Crystal	Symmetry	Method	Shortest Zr–neighbor distance in the first coordination shell [Å]	Longest Zr bond length in the first coordination shell [Å]
HfZrSe2Te2	Cm	r2SCAN+D3(BJ)	2.686	2.908
zirconium triselenide	#11	r2SCAN+D3(BJ)	2.732	2.884
zirconium trisulfide	#11	r2SCAN+D3(BJ)	2.605	2.721